Computed values

| Compound | System | Theory | Remark | Result |
|---|---|---|---|---|
| V_O in TiN(001)/m-HfO$_{2}$(010)/TiN(001) with 3.7 additional O/nm² | interface #1, 4.3 Å from the electrode's outermost atomic layer, in the monoclinic phase of HfO$_{2}$, CN = 4 (Hf), 9.4×10¹³/cm² | DFT-HSE06 | one site in one model; includes a wider rearrangement of the stack; only its sign was checked against measurements | electron injection barrier shift (positive = EWF increase) -0.13 eV |
| dissociative electron attachment to gas-phase HfOF$_{2}$ yielding F⁻ and HfOF | - | ωB97M-V//ωB97X-D3(BJ) | not checked against measurements | thermodynamic threshold energy at 0 K 3.05 eV |